Relaxed structures from a DFT study of these cases:
- C on Si's site with added H near the interface of pseudomorphic Si0.75Ge0.25 on Si(001)
- C on Si's site near the interface of pseudomorphic Si0.75Ge0.25 on Si(001)

They can include metastable forms and reference structures, such as a clean host or a free molecule. Learned potentials proposed many of the starting structures, and made any amorphous part.

A periodic cell (CGe30HSi209, net moment 1 μB), relaxed in HSE06:
241
Lattice="12.174 0 0 0 12.174 0 0 0 32.9198" pbc="T T T"
Si 7.922 0.585 0.693
Si 11.569 1.844 0.696
Si 3.042 3.019 0.714
Si 6.683 4.275 0.692
Ge 10.346 5.461 0.721
Si 1.832 6.67 0.706
Si 5.473 7.913 0.705
Ge 9.126 9.122 0.714
Ge 0.635 10.296 0.691
Si 4.278 11.551 0.713
Ge 0.021 0.012 2.092
Si 3.671 1.198 2.08
Ge 7.315 2.429 2.09
Si 10.971 3.616 2.116
Si 2.408 4.837 2.062
Si 6.111 6.096 2.057
Si 9.757 7.297 2.127
Si 1.233 8.461 2.107
Si 4.862 9.723 2.087
Si 8.482 10.962 2.095
Ge 4.254 5.478 3.441
Si 7.917 6.692 3.442
Si 1.881 0.587 3.468
Si 5.476 1.774 3.47
Si 9.168 3.002 3.493
Si 0.608 4.261 3.467
Si 11.589 7.878 3.485
Si 3.045 9.109 3.462
Si 6.677 10.331 3.463
Ge 10.322 11.543 3.509
Si 3.618 7.298 4.847
Si 7.302 8.496 4.797
Si 2.472 10.94 4.821
Si 6.095 12.147 4.846
Si 9.724 1.209 4.912
Ge 1.229 2.414 4.864
Ge 4.873 3.606 4.885
Ge 8.54 4.86 4.862
Si 0.011 6.063 4.869
Si 10.994 9.686 4.853
Si 7.889 0.591 6.245
Si 1.833 6.662 6.238
Ge 5.488 7.857 6.215
Ge 9.142 9.056 6.214
Si 4.265 11.567 6.195
Si 11.56 1.79 6.259
Si 3.037 3.03 6.299
Si 6.715 4.227 6.271
Si 10.39 5.446 6.264
Ge 0.651 10.333 6.255
Si 3.648 1.173 7.596
Si 7.312 2.406 7.616
Si 10.997 3.615 7.614
Si 2.44 4.865 7.644
Si 6.089 6.026 7.637
Si 9.725 7.23 7.637
Si 1.25 8.463 7.63
Ge 4.89 9.752 7.622
Si 0.011 0.005 7.656
Ge 8.527 10.922 7.662
Si 5.472 1.78 8.939
Si 1.845 0.608 9.004
Si 9.171 2.98 8.95
Si 0.619 4.251 9.013
Si 4.275 5.432 9.012
Si 7.902 6.63 8.995
Ge 11.564 7.899 9.015
Si 10.384 11.552 9.034
Ge 3.06 9.089 9.075
Si 6.697 10.27 9.071
Si 4.84 3.563 10.314
Si 8.556 4.796 10.283
Si 9.746 1.194 10.371
Si 1.273 2.446 10.372
Si 0.019 6.062 10.401
Si 10.956 9.745 10.423
Si 2.382 10.963 10.392
Ge 6.122 12.167 10.386
Ge 3.738 7.214 10.533
Ge 7.269 8.404 10.5
Si 6.797 3.926 11.478
Ge 11.601 1.796 11.749
Ge 10.303 5.504 11.749
Si 7.969 0.586 11.785
Si 3.065 3.064 11.774
Si 1.799 6.668 11.807
Si 9.138 9.141 11.786
Si 0.602 10.336 11.783
Ge 4.223 11.567 11.776
Si 5.535 7.736 12.091
H 6.275 5.524 12.838
Si 7.362 2.407 13.126
Si 1.188 8.512 13.141
Si 3.622 1.246 13.155
Ge 11.009 3.678 13.181
Si 2.572 4.926 13.162
Si 9.561 7.304 13.153
Ge 4.853 9.717 13.23
Si 8.525 10.944 13.162
Si 0.009 12.137 13.17
C 5.979 6.406 13.453
Si 1.824 0.6 14.521
Ge 5.482 1.885 14.523
Si 9.109 3.12 14.527
Si 0.725 4.304 14.517
Si 4.454 5.698 14.46
Si 7.62 6.762 14.46
Ge 11.463 7.935 14.507
Si 10.34 11.574 14.519
Si 2.964 9.14 14.578
Si 6.707 10.407 14.574
Si 8.423 4.959 15.833
Si 6.075 0.036 15.933
Ge 9.708 1.256 15.903
Ge 1.235 2.452 15.915
Si 4.908 3.802 15.852
Ge 0.007 6.092 15.922
Si 3.648 7.352 15.924
Si 7.274 8.573 15.921
Si 10.924 9.789 15.923
Si 2.409 10.981 15.916
Si 3.102 3.127 17.246
Si 10.27 5.504 17.235
Si 7.875 0.63 17.309
Si 11.55 1.862 17.303
Si 6.694 4.302 17.281
Si 1.849 6.728 17.303
Si 5.459 7.974 17.294
Si 9.111 9.153 17.277
Si 0.585 10.384 17.277
Si 4.242 11.594 17.272
Si 12.159 0.031 18.648
Si 3.665 1.275 18.611
Si 7.29 2.472 18.648
Si 10.911 3.695 18.625
Si 2.438 4.899 18.649
Si 6.077 6.13 18.637
Si 9.727 7.327 18.63
Si 1.215 8.561 18.639
Si 8.502 10.975 18.649
Si 4.852 9.786 18.658
Si 1.828 0.655 19.978
Si 5.471 1.855 20.007
Si 9.115 3.068 20.009
Si 0.585 4.294 19.979
Si 4.259 5.51 20.008
Si 7.904 6.726 20.001
Si 11.559 7.933 19.989
Si 3.03 9.168 20.012
Si 6.683 10.375 20.016
Si 10.334 11.586 20.004
Si 1.199 2.467 21.346
Si 6.08 0.03 21.37
Si 9.727 1.238 21.365
Si 4.861 3.68 21.367
Si 8.51 4.897 21.364
Si 12.168 6.112 21.356
Si 3.644 7.335 21.366
Si 7.296 8.545 21.369
Si 10.948 9.757 21.357
Si 2.429 11.002 21.356
Si 7.907 0.628 22.73
Si 11.558 1.845 22.718
Si 3.028 3.069 22.715
Si 6.689 4.28 22.728
Si 10.343 5.498 22.719
Si 1.819 6.717 22.721
Si 5.471 7.933 22.728
Si 9.126 9.149 22.725
Si 0.602 10.374 22.715
Si 4.253 11.591 22.725
Si 12.165 0.019 24.083
Si 3.64 1.242 24.081
Si 7.299 2.453 24.088
Si 10.951 3.67 24.081
Si 2.426 4.889 24.083
Si 6.08 6.104 24.088
Si 9.736 7.32 24.084
Si 1.212 8.545 24.078
Si 4.863 9.76 24.084
Si 8.517 10.973 24.088
Si 1.819 0.624 25.444
Si 5.47 1.839 25.443
Si 9.128 3.055 25.446
Si 0.604 4.274 25.445
Si 4.255 5.489 25.444
Si 7.912 6.706 25.446
Si 11.563 7.928 25.443
Si 3.039 9.145 25.442
Si 6.691 10.359 25.446
Si 10.344 11.579 25.448
Si 6.08 0.011 26.805
Si 9.736 1.229 26.811
Si 1.213 2.448 26.807
Si 4.865 3.662 26.805
Si 8.517 4.876 26.808
Si 12.17 6.099 26.806
Si 3.647 7.316 26.801
Si 7.303 8.531 26.805
Si 10.954 9.75 26.807
Si 2.431 10.97 26.804
Si 7.907 0.614 28.167
Si 11.565 1.834 28.171
Si 3.044 3.049 28.168
Si 6.691 4.261 28.168
Si 10.345 5.479 28.167
Si 1.826 6.702 28.165
Si 5.477 7.913 28.16
Si 9.13 9.136 28.168
Si 0.61 10.353 28.166
Si 4.257 11.571 28.168
Si 0.005 0.004 29.527
Si 3.652 1.223 29.533
Si 7.298 2.434 29.533
Si 10.956 3.655 29.537
Si 2.436 4.875 29.526
Si 6.078 6.085 29.526
Si 9.733 7.303 29.524
Si 1.221 8.526 29.527
Si 4.872 9.737 29.519
Si 8.521 10.962 29.529
Si 1.83 0.606 30.894
Si 5.477 1.822 30.903
Si 9.126 3.035 30.893
Si 0.617 4.26 30.891
Si 4.257 5.475 30.897
Si 7.904 6.691 30.882
Si 11.565 7.903 30.876
Si 3.056 9.121 30.886
Si 6.694 10.345 30.885
Si 10.353 11.57 30.884
Si 8.496 4.86 32.239
Si 0.019 6.089 32.245
Si 7.277 8.508 32.24
Si 10.956 9.729 32.219
Si 2.479 10.954 32.239
Si 9.746 1.213 32.261
Si 1.222 2.432 32.256
Si 4.858 3.647 32.266
Si 3.651 7.298 32.265
Si 6.093 12.163 32.259

A periodic cell (CGe30HSi209, charge -1), relaxed in HSE06:
241
Lattice="12.174 0 0 0 12.174 0 0 0 32.9198" pbc="T T T"
Si 7.925 0.579 0.695
Si 11.571 1.837 0.699
Si 3.045 3.012 0.716
Si 6.686 4.268 0.695
Ge 10.348 5.454 0.724
Si 1.833 6.661 0.706
Si 5.476 7.906 0.706
Ge 9.129 9.115 0.716
Ge 0.637 10.289 0.692
Si 4.282 11.544 0.712
Ge 0.024 0.005 2.094
Si 3.677 1.189 2.079
Ge 7.318 2.422 2.093
Si 10.973 3.609 2.12
Si 2.411 4.83 2.064
Si 6.113 6.09 2.06
Si 9.759 7.29 2.13
Si 1.234 8.45 2.106
Si 4.864 9.715 2.089
Si 8.484 10.955 2.097
Ge 4.257 5.468 3.446
Si 7.919 6.684 3.446
Si 1.889 0.576 3.465
Si 5.479 1.766 3.475
Si 9.171 2.995 3.498
Si 0.612 4.253 3.469
Si 11.592 7.868 3.488
Si 3.046 9.095 3.46
Si 6.679 10.321 3.466
Ge 10.324 11.534 3.513
Si 7.303 8.487 4.802
Si 2.473 10.925 4.818
Si 6.097 12.137 4.848
Si 9.727 1.2 4.916
Ge 1.239 2.402 4.861
Ge 4.879 3.598 4.891
Ge 8.542 4.852 4.869
Si 0.016 6.055 4.873
Si 3.622 7.29 4.852
Si 10.996 9.675 4.859
Si 7.89 0.583 6.249
Si 1.839 6.65 6.243
Ge 5.492 7.844 6.224
Ge 9.145 9.045 6.221
Si 4.263 11.551 6.191
Si 11.571 1.78 6.254
Si 3.041 3.019 6.303
Si 6.718 4.219 6.281
Si 10.396 5.436 6.269
Ge 0.654 10.323 6.259
Si 3.653 1.155 7.59
Si 7.316 2.395 7.624
Si 11.006 3.599 7.609
Si 9.722 7.216 7.645
Si 1.256 8.453 7.636
Ge 4.893 9.743 7.626
Si 2.451 4.856 7.651
Si 6.092 6.017 7.653
Ge 8.526 10.912 7.668
Si 0.014 12.171 7.657
Si 5.465 1.774 8.937
Si 9.181 2.978 8.946
Si 1.848 0.603 9.002
Si 0.624 4.243 9.01
Si 4.284 5.404 9.03
Si 7.912 6.601 9.014
Ge 11.566 7.888 9.017
Si 10.386 11.546 9.038
Ge 3.067 9.076 9.085
Si 6.697 10.257 9.082
Si 4.899 3.546 10.326
Si 8.518 4.743 10.294
Si 9.742 1.19 10.369
Si 1.283 2.443 10.374
Si 0.016 6.049 10.404
Si 10.956 9.736 10.423
Si 2.388 10.96 10.393
Ge 6.13 12.167 10.384
Ge 3.75 7.2 10.544
Ge 7.265 8.384 10.508
Si 6.741 4.098 11.574
Ge 11.601 1.798 11.743
Ge 10.28 5.49 11.727
Si 7.969 0.588 11.794
Si 3.086 3.078 11.755
Si 1.798 6.666 11.806
Si 9.137 9.128 11.787
Si 0.602 10.336 11.781
Ge 4.224 11.586 11.776
Si 5.528 7.754 12.116
H 6.246 5.604 12.89
Si 7.353 2.442 13.054
Si 9.547 7.287 13.148
Si 1.185 8.512 13.14
Si 3.626 1.268 13.153
Ge 11.002 3.682 13.175
Si 2.586 4.93 13.16
Ge 4.846 9.739 13.229
Si 8.526 10.937 13.154
Si 0.009 12.139 13.165
C 5.95 6.489 13.525
Si 1.827 0.609 14.512
Ge 5.507 1.905 14.499
Si 9.084 3.12 14.5
Si 0.728 4.308 14.504
Si 4.445 5.729 14.48
Si 7.607 6.791 14.48
Ge 11.451 7.933 14.498
Si 10.337 11.575 14.512
Si 2.959 9.148 14.577
Si 6.707 10.418 14.573
Si 4.909 3.811 15.839
Si 8.416 4.963 15.819
Si 6.075 0.054 15.919
Ge 9.702 1.267 15.886
Ge 1.234 2.458 15.907
Ge 0.005 6.094 15.914
Si 3.632 7.367 15.938
Si 7.276 8.594 15.933
Si 10.921 9.79 15.917
Si 2.405 10.991 15.912
Si 3.104 3.134 17.234
Si 10.263 5.507 17.223
Si 7.875 0.639 17.301
Si 11.544 1.868 17.292
Si 6.692 4.309 17.273
Si 1.836 6.739 17.308
Si 5.456 7.985 17.294
Si 9.113 9.168 17.284
Si 0.581 10.39 17.273
Si 4.244 11.603 17.262
Si 12.154 0.039 18.64
Si 3.663 1.282 18.604
Si 7.289 2.479 18.641
Si 10.907 3.7 18.616
Si 2.435 4.903 18.642
Si 6.074 6.136 18.632
Si 9.725 7.331 18.623
Si 1.206 8.57 18.642
Si 4.85 9.797 18.656
Si 8.503 10.989 18.65
Si 1.827 0.66 19.971
Si 5.47 1.86 20.001
Si 9.114 3.073 20.004
Si 0.582 4.297 19.973
Si 4.258 5.515 20.003
Si 7.902 6.73 19.996
Si 11.552 7.939 19.989
Si 3.028 9.175 20.009
Si 6.682 10.383 20.014
Si 10.334 11.596 20.004
Si 1.197 2.471 21.341
Si 6.079 0.036 21.367
Si 9.726 1.246 21.364
Si 4.86 3.684 21.362
Si 8.509 4.901 21.36
Si 12.166 6.115 21.352
Si 3.643 7.339 21.361
Si 7.294 8.55 21.364
Si 10.944 9.763 21.357
Si 2.425 11.008 21.353
Si 7.906 0.632 22.728
Si 11.558 1.849 22.717
Si 3.027 3.071 22.71
Si 6.688 4.283 22.724
Si 10.342 5.501 22.716
Si 1.818 6.72 22.718
Si 5.47 7.936 22.724
Si 9.123 9.152 22.724
Si 0.6 10.377 22.712
Si 4.252 11.594 22.722
Si 12.164 0.021 24.081
Si 3.639 1.244 24.078
Si 7.298 2.456 24.086
Si 10.951 3.673 24.08
Si 2.426 4.891 24.08
Si 6.08 6.107 24.084
Si 9.735 7.322 24.081
Si 1.211 8.547 24.075
Si 4.862 9.762 24.081
Si 8.515 10.976 24.086
Si 1.819 0.624 25.442
Si 5.47 1.84 25.441
Si 9.128 3.055 25.444
Si 0.604 4.276 25.443
Si 4.255 5.489 25.442
Si 7.911 6.706 25.443
Si 11.563 7.928 25.441
Si 3.038 9.145 25.44
Si 6.69 10.36 25.444
Si 10.343 11.58 25.446
Si 6.079 0.011 26.804
Si 9.736 1.229 26.809
Si 1.214 2.448 26.806
Si 4.865 3.662 26.804
Si 8.517 4.876 26.806
Si 12.17 6.099 26.805
Si 3.648 7.315 26.8
Si 7.303 8.53 26.803
Si 10.955 9.75 26.805
Si 2.431 10.969 26.803
Si 7.907 0.612 28.166
Si 11.566 1.832 28.17
Si 3.045 3.047 28.167
Si 6.692 4.259 28.167
Si 10.346 5.477 28.166
Si 1.827 6.7 28.164
Si 5.478 7.911 28.159
Si 9.13 9.134 28.166
Si 0.61 10.351 28.165
Si 4.257 11.569 28.168
Si 0.006 0.001 29.527
Si 3.653 1.22 29.533
Si 7.299 2.431 29.533
Si 10.956 3.652 29.536
Si 2.437 4.872 29.526
Si 6.079 6.083 29.525
Si 9.734 7.3 29.523
Si 1.222 8.524 29.527
Si 4.873 9.734 29.519
Si 8.522 10.959 29.528
Si 1.831 0.602 30.894
Si 5.478 1.818 30.904
Si 9.127 3.031 30.893
Si 0.618 4.254 30.89
Si 4.259 5.471 30.898
Si 7.905 6.687 30.882
Si 11.566 7.898 30.876
Si 3.058 9.117 30.886
Si 6.696 10.34 30.885
Si 10.355 11.566 30.884
Si 8.497 4.856 32.241
Si 0.02 6.083 32.245
Si 7.279 8.503 32.241
Si 10.958 9.724 32.219
Si 2.481 10.949 32.239
Si 9.748 1.208 32.262
Si 1.224 2.427 32.258
Si 4.86 3.643 32.267
Si 3.653 7.293 32.266
Si 6.096 12.158 32.258
